Simulation summary

Within B3LYP-D4/C-PCM with 12 explicit outer waters, [In(C3H4N2)(OH)(H2O)4]²⁺(aq) (octahedral, singlet, ligand bound by 1 ring N, protonated at ring N; ligand, in any protonation state: pyrazole) (remark: a structure keeps a stray imaginary mode) is found to have an average distance between In and the coordinating ring N of the ligand of 2.235 Å, an average In–O(hydroxide) bond length of 2.114 Å, an average In–OH₂ bond length of 2.226 Å, a number of solute–H···OH₂ hydrogen bonds to the outer waters of 10 and a number of solute–outer water hydrogen bonds with the solute as acceptor of 2. the aqueous species In(C2H3N3)(H2O)5³⁺ (octahedral, singlet, ligand bound by 1 ring N, protonated at ring N; ligand, in any protonation state: 1,2,3-triazole) was studied in B3LYP-D4/C-PCM with 12 explicit outer waters, where its average distance between In and the coordinating ring N of the ligand equals 2.259 Å, its average In–OH₂ bond length equals 2.202 Å, its number of solute–H···OH₂ hydrogen bonds to the outer waters equals 11 and its number of solute–outer water hydrogen bonds with the solute as acceptor equals 2.